Computed values

We ran r2SCAN on triclinic Ag₁₆FeAl₇B₈O₃₂ in P1 and found that its E_f is -1.78 eV atom⁻¹.